Computed values

VScZr5Te2 [No. 38] / DFT-PBE (remark: doubtful: it includes the strain energy of another functional's geometry) / alloy formation enthalpy from the P-62m parent compounds Zr6VTe2 and Sc6VTe2: 16.77 meV per atom